Computed values

Compound & Space group & Theory & Formation enthalpy [eV atom⁻¹] \\
\hline
LiCu3TiS4 & P-43m & HSE06 & -0.98 \\
Al4SiCN4 & R3m & HSEsol & -1.32 \\
Ti₂Ir₂SnTe & P4̄m2 & r2SCAN & -0.82 \\
Sc2In2Hf2N3 & P-3m1 & r2SCAN & -1.42 \\